| Formula | System | Method | Remark | Thermochemical threshold energy at 0 K [eV] |
|---|---|---|---|---|
| the gas-phase dissociative electron attachment e⁻ + VO(OiPr)3 → V(OiPr)3⁻ + O | - | PBE0-D3(BJ)//ωB97X-D3(BJ) | not checked against measurements | 5.09 |
| gas-phase DI channel e⁻ + AlBrI → 2e⁻ + AlBr⁺ + I | - | r2SCAN-D4//ωB97X-D3(BJ) | not checked against measurements | 10.74 |
| dipolar dissociation (DD) channel e⁻ + IrO2Cl → Cl⁻ + [IrO2]⁺ + e⁻ (gas phase) | - | PBE0-D3(BJ)//ωB97X-D3(BJ) | not checked against measurements | 10.53 |
| dipolar dissociation (DD) channel e⁻ + ZrHCl → H⁻ + [ZrCl]⁺ + e⁻ (gas phase) | - | r2SCAN-D4//ωB97X-D3(BJ) | not checked against measurements | 8.96 |
| gas-phase DI channel e⁻ + AsOBr2 → 2e⁻ + AsBr2⁺ + O | - | ωB97M-V//ωB97X-D3(BJ) | not checked against measurements | 11.67 |
| gas-phase dissociative electron attachment e⁻ + Zr(NMe2)(OH)2 → Zr(NMe2)(OH) + OH⁻ | - | PBE0-D3(BJ)//ωB97X-D3(BJ) | not checked against measurements; a ground state's spin is unsure | 4.04 |
| the gas-phase dissociative electron attachment e⁻ + NbO(OMe) → Nb(OMe) + O⁻ | - | ωB97M-V//ωB97X-D3(BJ) | not checked against measurements | 5.94 |
| gas-phase dissociative ionization e⁻ + SiH3(iBu) → SiH3 + iBu⁺ (rearranged) + 2 e⁻ | - | r2SCAN-D4//ωB97X-D3(BJ) | not checked against measurements | 9.75 |
| dipolar dissociation (DD) channel e⁻ + VS2 → S⁻ + [VS]⁺ + e⁻ (gas phase) | - | B2GP-PLYP-D3(BJ)//ωB97X-D3(BJ) | not checked against measurements; spin-contaminated | 9.76 |
| gas-phase dissociative electron attachment e⁻ + Te(vinyl) → Te⁻ + C2H3 | - | PBE0-D3(BJ)//ωB97X-D3(BJ) | not checked against measurements | 0.78 |
| gas-phase dissociative electron attachment e⁻ + AlHMe → AlH⁻ + CH3 | - | r2SCAN-D4//ωB97X-D3(BJ) | not checked against measurements | 1.68 |
| the gas-phase dissociative electron attachment e⁻ + GaMe2Ph → GaMePh + CH3⁻ | - | ωB97M-V//ωB97X-D3(BJ) | not checked against measurements | 3.24 |
| dipolar dissociation (DD) channel e⁻ + CrOCl3 → Cl⁻ + [CrOCl2]⁺ + e⁻ (gas phase) | - | PBE0-D3(BJ)//ωB97X-D3(BJ) | not checked against measurements | 9.19 |
| gas-phase dissociative ionization e⁻ + AlMe(vinyl) → Al(vinyl) + CH3⁺ + 2 e⁻ | - | PBE0-D3(BJ)//ωB97X-D3(BJ) | not checked against measurements | 11.95 |
| gas-phase ion-pair formation e⁻ + Mo(PhEt) → Mo⁻ + PhEt⁺ + e⁻ | PhEt: ethylbenzene | PBE0-D3(BJ)//ωB97X-D3(BJ) | not checked against measurements | 9.15 |
| the gas-phase dissociative electron attachment e⁻ + SnOI2 → SnOI⁻ + I | - | PBE0-D3(BJ)//ωB97X-D3(BJ) | not checked against measurements | -1.39 |